Simulation summary

| formula | case | method | remark | mean Bader charge on the bonded O neighbors before the kick [e] |
|---|---|---|---|---|
| amorphous HfO2 with 2 Cl substituted for each O at 0.8 per nm², from the bare surface | recoil ejection of HfCl from the surface, kick along the outward normal to the group HfCl as a whole with ligands that it shared with its neighbours, which has 5 Hf-O and 1 Cl-Hf bonds to the surface and whose Hf lies 1.50 Å below the highest atom, 1.19 nm² cell at 0 K | r2SCAN | a learned potential made the glass | -1.27 |